## MgTl2SiTe4 (space group I-42m)
AM05 results
mean electron effective mass: 0.35 m_e

## K2HfCl4Br2 (space group I4/m)
r²SCAN results
volume: 30.0 Å³/atom

## Mg3Ga2O6 (space group R3m), -1.6% isotropic strain within the (0001) plane
GGA-PBEsol results
remark: without LO-TO splitting
highest zone-center phonon frequency: 689 cm-1

## W3Ir (space group Pm-3n), at the lattice parameters of Cr3Ir
HSE results
calculated band gap: 0.00 eV
lab value: unstrained W3Ir (phase not stated): band gap = 0 eV (a metal, no gap)

## RbIrS2 (space group R3m), at the lattice parameters of CsIrS2
DD-r2SCANH results
calculated band gap: 2.18 eV

## TaBiO5 (space group P4/n)
HSE results
calculated band gap: 2.10 eV

## PbSnSSe (space group P2/m), -1% strain applied along the [100] axis
PET-OMat-S (machine-learned potential) results
energy relative to the unstrained cell: 0.369 meV/atom
uniaxial stress, positive in tension: -0.425 GPa

## In2MnZnF6 (space group Fm-3m), -1% biaxial strain in the (110) plane
HSE results
remark: without LO-TO splitting
highest zone-center phonon frequency: 471 cm-1

## Rb2PtSe2 (space group Immm)
r²SCAN results
formation energy: -1.07 eV/atom

## GaVO4 (gallium vanadate) (space group I41/amd), pressurized to 6 GPa
GGA-PBEsol results
volume: 10.5 Å³/atom

## Ge3Si3C2 (space group Pmm2), at 3 GPa
GGA-PBEsol results
volume: 15.4 Å³/atom

## L12 CrNi3 (space group Pm-3m)
HSE12s results
remark: doubtful: the cell isn't fully relaxed
net magnetic moment: 1.92 μB/atom